{"formula": "α-cristobalite SiO2(101) surface with 4.9 single silanol groups per nm²", "case": "band of the torsion of OH bonded to Si (mixed with the bend of OH bonded to Hf; the lower in wavenumber of 2 such; one mode per cell) at the reacting site before the step O-Hf(C5H5)(OH)2* + H2O → O-Hf(OH)3* + CpH (earlier: HfCp(NMe2)3 binds at O-H and loses NMe2 as HNMe2, then H2O replaces the grafted group's NMe2 with OH, releasing HNMe2 (twice)), 1.6 nm² supercell", "xc": "PBEsol", "remark": "not checked against measurements; less sure, as it couples to atoms that were held", "infrared intensity I⊥ (per cell, field perpendicular to the surface plane) [km/mol]": 34}
{"formula": "a-InGaZnO4 terminated by OH at an areal density of 6.9 nm⁻²", "case": "band of the O-H stretch of hydrogen-bonded OH bonded to Ga and In (one mode per cell) at the reacting site before the step O-H* + O-AlMe2* → (O)2AlMe* + CH4 (earlier: AlMe3 monomer binds at O-H and loses Me as CH4), 1.2 nm² supercell", "xc": "PBEsol", "remark": "not checked against measurements; one small patch, and a learned potential made the glass", "infrared intensity I⊥ (per cell, field perpendicular to the surface plane) [km/mol]": 20}
{"formula": "H/Si(110) (H-capped everywhere but the reacting site)", "case": "band of the scissor of SiH2 bonded to two Si (one mode per cell) at the reacting site after the step Si2H6(g) → Si2H5* + H* (at two bonded surface atoms (bare Si and bare Si)), 1.3 nm² supercell", "xc": "r2SCAN+rVV10", "remark": "not checked against measurements; the product may have lower forms", "infrared intensity I⊥ (per cell, field perpendicular to the surface plane) [km/mol]": 7.2}
{"formula": "β-Si3N4(0001) surface terminated with 6.0 NH2 and 6.0 NH per nm²", "case": "band of the less bonded N-H stretch of hydrogen-bonded NH2 bonded to Hf and Si (one mode per cell) at the reacting site before the step N-HfCl3* + N2H4 → N-HfCl2(NHNH2)* + HCl (earlier: HfCl4 binds at N-H and loses Cl as HCl), 1.5 nm² supercell", "xc": "rev-vdW-DF2", "remark": "not checked against measurements", "infrared intensity I⊥ (per cell, field perpendicular to the surface plane) [km/mol]": 0.0}
{"formula": "a-HfO2 terminated by OH at an areal density of 6.7 nm⁻²", "case": "band of the symmetric Si-C stretch of CH3 bonded to Si (one mode per cell) at the reacting site after the step O-H* + SiMe3(NMe2) → O-SiMe3* + HNMe2, 1.2 nm² supercell", "xc": "PBEsol", "remark": "not checked against measurements; one small patch, and a learned potential made the glass; the product may have lower forms", "infrared intensity I⊥ (per cell, field perpendicular to the surface plane) [km/mol]": 0.3}